First-principles data

Ba3Ga5 (space group P6_3/mmc), neutral vacancy on the gallium sublattice (V(Ga)) (4-fold site), 32-atom supercell by r2SCAN => electronic density of states near the Fermi level (within about 0.4 eV) 0.426 states/eV per atom
Y3GeTe2 (space group C2/m), Cl substituting for Te (site 1 of 3), 1 in 12 by PBEsol => electronic density of states near the Fermi level (within about 0.4 eV) 0.342 states/eV per atom